Q: What does r²SCAN+rVV10 shifted to the HSE06 gap give for triclinic C15H12N2O6 in P-1?
A: The static refractive index n(0) is 1.76, the ion-clamped dielectric constant is 3.10, the index of refraction n for 589 nm light is 1.80, the optical anisotropy Δn in the long-wavelength limit is 0.243, the refractive-index anisotropy at 589 nm is 0.270 and the Abbe value is 23.